DFT results

Al2PAs (P-4m2, tetragonal); LDA (remark: without LO-TO splitting); top zone-centre optical mode 419 cm⁻¹
Co6Cu (R-3m, rhombohedral), biaxial ε∥ = +1%, (0001) plane; MEAM (force field); V/N 11 Å3/atom
HfTiO4 (Pmn2_1, orthorhombic), biaxial ε∥ = -3.6%, (010) plane; PBEsol; lattice parameter a 3.743 Å; lattice constant b 6.385 Å; c lattice constant 8.891 Å; crystal density 4.538 g/cm3; mean nearest-neighbour distance 1.867 Å; shortest Ti–neighbor distance in the first coordination shell 1.763 Å; vs observed: unstrained HfTiO4 (Pbcn): density 7.21 g/cm³
Pt3Cu (Pmmm, orthorhombic); MACE-MPA-0 (machine-learned potential); V/N 15 Å3/atom
In3PSb2 (P3m1, trigonal); PET-OMat-S (machine-learned potential); V/N 33 Å3/atom
CoSi (P63/mmc); revPBE; formation enthalpy 0.1 eV per atom; vs observed: CoSi (FeSi type, P213): formation enthalpy -24 kcal/mol
PbTiO2S (Amm2, orthorhombic), at 4 GPa; optB86b-vdW; V/N 15 Å3/atom
GeSi7C8 (P3m1, trigonal), +2% [0001] uniaxial strain, lateral dimensions fixed; PBEsol; reciprocal of the direction-averaged inverse hole effective mass 0.597 m_0; strain energy Es 6.733 meV/atom; uniaxial tensile stress (negative in compression) 10.18 GPa
Pt2STe, 2D sheet; HSE06; calculated bandgap 0.0 eV
InSn (Pm-3m); PBEsol+SOC; density of states within about 0.2 eV of the Fermi energy 0.510 states/eV per atom; ⟨vF⟩ 13.01 10⁵ m/s
MgY2S4 (P-6m2, hexagonal), fixed MgY2Se4 cell; PBE; calculated bandgap 2.0 eV; vs observed: unstrained MgY2S4 (phase not stated): band gap 2.38 eV (monoclinic)
HfSnS4 (P2/m, monoclinic); r2SCAN+rVV10; calculated direct band gap 1.129 eV
K2AgBi (Cmcm, orthorhombic), -1.5% uniaxial deformation along [100]; PBEsol; CBM effective mass 0.17 m_0
SrBiTe2F, 2D sheet; PBEsol; E_vac − E_VBM 5.3 eV
Sc2GaAlO6 (R3), +1.5% biaxial strain in the (0001) plane; MS2 (remark: doubtful); reciprocal of the direction-averaged inverse hole effective mass 1.125 m_0
CoNiSi2 (Pmc2_1, orthorhombic), biaxial ε∥ = +3%, (010) plane; PBE; longest Si–neighbour distance in the first coordination sphere 2.695 Å; strain perpendicular to the (010) plane -2.539 %